crystal, symmetry, functional, result
BaAu2Zn2, "I4/mmm, No. 139", r²SCAN, EFG Vzz (Ba) 2.60 ×10²¹ V/m²; Ba quadrupolar asymmetry parameter ηQ 0.00; size of the Ba NMR quadrupolar coupling CQ 14.8 MHz; highest-frequency Ba NQR line 7.41 MHz; EFG Vzz (Zn) 0.40 ×10²¹ V/m²; Zn quadrupolar asymmetry parameter ηQ 0.00
Hf2Ti4C3P3, "C2/c, No. 15", r²SCAN, EFG Vzz (Hf) -8.56 ×10²¹ V/m²; Hf quadrupolar asymmetry parameter ηQ 0.22; size of the Hf NMR quadrupolar coupling CQ 698 MHz; highest-frequency Hf NQR line 149 MHz
Tl3Y3UTe8, "R-3m, No. 166", r2SCAN+rVV10, EFG Vzz (Tl) -3.37 ×10²¹ V/m²; Tl quadrupolar asymmetry parameter ηQ 0.28; EFG Vzz (Y) -0.66 ×10²¹ V/m²; Y quadrupolar asymmetry parameter ηQ 0.85
InTa(PO4)2(SO4), "Cc, No. 9", r²SCAN, EFG Vzz (In) 12.1 ×10²¹ V/m²; In quadrupolar asymmetry parameter ηQ 0.15; size of the In NMR quadrupolar coupling CQ 226 MHz; highest-frequency In NQR line 37.6 MHz; EFG Vzz (Ta) -18.7 ×10²¹ V/m²; Ta quadrupolar asymmetry parameter ηQ 0.52
FrYHgSe3, "Cmcm, No. 63", r2SCAN+rVV10, EFG Vzz (Fr) 14.9 ×10²¹ V/m²; Fr quadrupolar asymmetry parameter ηQ 0.12; EFG Vzz (Y) 3.78 ×10²¹ V/m²; Y quadrupolar asymmetry parameter ηQ 0.16
Mo2Mn3Ni, "P6_3/mmc, No. 194", r²SCAN, EFG Vzz (Mo) 1.91 ×10²¹ V/m²; Mo quadrupolar asymmetry parameter ηQ 0.94; size of the Mo NMR quadrupolar coupling CQ 1.01 MHz; highest-frequency Mo NQR line 0.271 MHz; EFG Vzz (Mn) 1.62 ×10²¹ V/m²; Mn quadrupolar asymmetry parameter ηQ 0.00
Sc2MgHf, "R3m, No. 160", r²SCAN, EFG Vzz (Mg) -1.43 ×10²¹ V/m²; Mg quadrupolar asymmetry parameter ηQ 0.00; size of the Mg NMR quadrupolar coupling CQ 6.88 MHz; highest-frequency Mg NQR line 2.06 MHz; EFG Vzz (Hf) 14.4 ×10²¹ V/m²; Hf quadrupolar asymmetry parameter ηQ 0.00
LaRhF6, "R-3, No. 148", r²SCAN, EFG Vzz (La) -2.06 ×10²¹ V/m²; La quadrupolar asymmetry parameter ηQ 0.00; size of the La NMR quadrupolar coupling CQ 10.2 MHz; highest-frequency La NQR line 2.19 MHz; EFG Vzz (Rh) 0.90 ×10²¹ V/m²; Rh quadrupolar asymmetry parameter ηQ 0.00
Ni2RhTe6, "P-31m, No. 162", r2SCAN+rVV10, EFG Vzz (Ni) 1.27 ×10²¹ V/m²; Ni quadrupolar asymmetry parameter ηQ 0.00; size of the Ni NMR quadrupolar coupling CQ 4.96 MHz; highest-frequency Ni NQR line 2.48 MHz; EFG Vzz (Rh) 2.56 ×10²¹ V/m²; Rh quadrupolar asymmetry parameter ηQ 0.00
LaBiAl2O6, "Imm2, No. 44", r²SCAN, EFG Vzz (La) -4.90 ×10²¹ V/m²; La quadrupolar asymmetry parameter ηQ 0.62; size of the La NMR quadrupolar coupling CQ 24.4 MHz; highest-frequency La NQR line 5.02 MHz; EFG Vzz (Bi) -14.9 ×10²¹ V/m²; Bi quadrupolar asymmetry parameter ηQ 0.96
Ba3Ag4Ge2, "C2/m, No. 12", r²SCAN, EFG Vzz (Ge) -7.56 ×10²¹ V/m²; Ge quadrupolar asymmetry parameter ηQ 0.47; size of the Ge NMR quadrupolar coupling CQ 35.8 MHz; highest-frequency Ge NQR line 5.86 MHz
Rb2SrThS4, "P2/m, No. 10", r2SCAN+rVV10, EFG Vzz (Sr) 3.85 ×10²¹ V/m²; Sr quadrupolar asymmetry parameter ηQ 0.32; size of the Sr NMR quadrupolar coupling CQ 28.4 MHz; highest-frequency Sr NQR line 4.69 MHz; EFG Vzz (Th) 21.7 ×10²¹ V/m²; Th quadrupolar asymmetry parameter ηQ 0.72
SrLaFe2O6, "P2_1/m, No. 11", r2SCAN+U, EFG Vzz (Sr) -2.39 ×10²¹ V/m²; Sr quadrupolar asymmetry parameter ηQ 0.84; size of the Sr NMR quadrupolar coupling CQ 17.6 MHz; highest-frequency Sr NQR line 2.76 MHz; EFG Vzz (La) -7.24 ×10²¹ V/m²; La quadrupolar asymmetry parameter ηQ 0.38
BaTi4O9, "Pmmn, No. 59", r²SCAN, EFG Vzz (Ba) -1.27 ×10²¹ V/m²; Ba quadrupolar asymmetry parameter ηQ 0.35; size of the Ba NMR quadrupolar coupling CQ 7.24 MHz; highest-frequency Ba NQR line 3.69 MHz
CaSnSb, "Cmcm, No. 63", r2SCAN+rVV10, EFG Vzz (Sb) -35.6 ×10²¹ V/m²; Sb quadrupolar asymmetry parameter ηQ 0.75; size of the Sb NMR quadrupolar coupling CQ 467 MHz; highest-frequency Sb NQR line 129 MHz
Ag2AlGeTe4, "Pmn2_1, No. 31", r2SCAN+rVV10, EFG Vzz (Ge) 1.14 ×10²¹ V/m²; Ge quadrupolar asymmetry parameter ηQ 0.89; size of the Ge NMR quadrupolar coupling CQ 5.39 MHz; highest-frequency Ge NQR line 0.837 MHz
Rb4Ce3BiS8, "R-3m, No. 166", r2SCAN+rVV10, EFG Vzz (Bi) -5.17 ×10²¹ V/m²; Bi quadrupolar asymmetry parameter ηQ 0.00; size of the Bi NMR quadrupolar coupling CQ 52.8 MHz; highest-frequency Bi NQR line 8.79 MHz
Sr3Ag2Zn4, "C2/m, No. 12", r²SCAN, EFG Vzz (Ag) 9.42 ×10²¹ V/m²; Ag quadrupolar asymmetry parameter ηQ 0.09
AgAl3As2Se2, "P-4m2, No. 115", r²SCAN, EFG Vzz (Ag) -5.99 ×10²¹ V/m²; Ag quadrupolar asymmetry parameter ηQ 0.00; EFG Vzz (As) 0.29 ×10²¹ V/m²; As quadrupolar asymmetry parameter ηQ 0.57; size of the As NMR quadrupolar coupling CQ 2.15 MHz; highest-frequency As NQR line 1.13 MHz
C4H12AlF5N10, "Fdd2, No. 43", r2SCAN+rVV10, EFG Vzz (Al) 1.52 ×10²¹ V/m²; Al quadrupolar asymmetry parameter ηQ 0.65; size of the Al NMR quadrupolar coupling CQ 5.40 MHz; highest-frequency Al NQR line 1.51 MHz
SrBe(OH)4, I41/acd, r²SCAN, EFG Vzz (Be) -0.122 ×10²¹ V/m²; Be quadrupolar asymmetry parameter ηQ 0.97; size of the Be NMR quadrupolar coupling CQ 0.157 MHz; highest-frequency Be NQR line 0.090 MHz
Y2Pd2O5, "P4_2/m, No. 84", r²SCAN, EFG Vzz (Y) 1.48 ×10²¹ V/m²; Y quadrupolar asymmetry parameter ηQ 0.94
InHf4N2S, "P-6m2, No. 187", r²SCAN, EFG Vzz (In) -22.4 ×10²¹ V/m²; In quadrupolar asymmetry parameter ηQ 0.00; size of the In NMR quadrupolar coupling CQ 418 MHz; highest-frequency In NQR line 69.7 MHz; EFG Vzz (N) -0.03 ×10²¹ V/m²; EFG Vzz (S) 5.28 ×10²¹ V/m²
RbMnScF6, "P312, No. 149", r2SCAN+U, EFG Vzz (F) 2.78 ×10²¹ V/m²; F quadrupolar asymmetry parameter ηQ 0.81
KSnMoF6, P3, r2SCAN+U, EFG Vzz (Mo) 4.30 ×10²¹ V/m²; Mo quadrupolar asymmetry parameter ηQ 0.00; size of the Mo NMR quadrupolar coupling CQ 2.29 MHz; highest-frequency Mo NQR line 0.687 MHz
CrSbSe3, Pnma, r2SCAN+rVV10, EFG Vzz (Cr) -1.22 ×10²¹ V/m²; Cr quadrupolar asymmetry parameter ηQ 0.85; size of the Cr NMR quadrupolar coupling CQ 4.43 MHz; highest-frequency Cr NQR line 2.47 MHz; EFG Vzz (Sb) -18.2 ×10²¹ V/m²; Sb quadrupolar asymmetry parameter ηQ 0.14
MnPt9Sb2, "P4/mmm, No. 123", r²SCAN, EFG Vzz (Mn) 0.68 ×10²¹ V/m²; Mn quadrupolar asymmetry parameter ηQ 0.00; size of the Mn NMR quadrupolar coupling CQ 5.45 MHz; highest-frequency Mn NQR line 1.63 MHz; EFG Vzz (Sb) 2.10 ×10²¹ V/m²; Sb quadrupolar asymmetry parameter ηQ 0.00
GdLuCu2O2Te2, "P4mm, No. 99", r²SCAN, EFG Vzz (Gd) 13.7 ×10²¹ V/m²; Gd quadrupolar asymmetry parameter ηQ 0.00; size of the Gd NMR quadrupolar coupling CQ 422 MHz; highest-frequency Gd NQR line 211 MHz; EFG Vzz (Lu) 25.4 ×10²¹ V/m²; Lu quadrupolar asymmetry parameter ηQ 0.00
Mg2Rh2Si, "P4/mbm, No. 127", r²SCAN, EFG Vzz (Si) 7.10 ×10²¹ V/m²; Si quadrupolar asymmetry parameter ηQ 0.00
Tl3TmY2S6, "C2/m, No. 12", r2SCAN+rVV10, EFG Vzz (Y) 1.83 ×10²¹ V/m²; Y quadrupolar asymmetry parameter ηQ 0.07
Cs3Ac2PaTe6, "C2/m, No. 12", r2SCAN+rVV10, EFG Vzz (Ac) 5.85 ×10²¹ V/m²; Ac quadrupolar asymmetry parameter ηQ 0.14
Ag2Sn3Se8, "C2/m, No. 12", r2SCAN+rVV10, EFG Vzz (Ag) -2.28 ×10²¹ V/m²; Ag quadrupolar asymmetry parameter ηQ 0.07